Computed values

Calculations on MnFeAlAs in P21 with PET-OMat-S (machine-learned potential) (remark: without LO-TO splitting) yield an ω_max(Γ) of 378 cm^-1.
Calculations on Ti2Fe4SnC in P4/mmm with revTPSS (remark: doubtful) yield an average DOS within approximately ±0.2 eV of the Fermi level of 0.151 states/eV per atom.
Calculations on Ir₃NiGe₂Si₂ in Pm with PET-OMat-S (machine-learned potential) (remark: without LO-TO splitting) yield an ω_max(Γ) of 420 cm^-1.
With PBEsol, we obtain for NbMo in Cmmm an atomic volume of 16.3 Å^3/atom.
With PET-OMat-S (machine-learned potential), we obtain for Hf3CN2 in P-3m1 (-2% uniaxial strain along [0001]) a strain energy of 5.335 meV/atom and a uniaxial stress (tension positive) of -7.112 GPa.
With revPBE, we obtain for HfW2TiO8 in Cmm2 (+1.5% biaxial strain in the (001) plane) an atomic volume of 12.0 Å^3/atom.
With RPBE, we obtain for Cd₃Ge in Fm3̄m an atomic volume of 23.5 Å^3/atom.
With r²SCAN, we obtain for Ba₂Sn₂O₅Te in I422 (pressurized to 2 GPa) an average DOS within approximately ±0.2 eV of the Fermi level of 0.133 states/eV per atom.
Calculations on Mg₄Zn₃O₇ in R3m (biaxially strained by +0.5% in the (0001) plane) with PBE yield a strain energy of 0.586 meV/atom and an average in-plane stress (σ_xx + σ_yy)/2 (tensile > 0) of 1.861 GPa.
Calculations on ScAl3N4 in Pm-3m with PBE0 yield a calculated lowest direct bandgap of 4.165 eV.
Calculations on CaH₂GeO₄ in I4̄2d (pressurized to 6 GPa) with mBJ yield an effective mass of electrons of 0.55 m0.
Calculations on TaTi₂CoSi₄ in Pmmm with PBEsol yield an E_f of -0.44 eV per atom.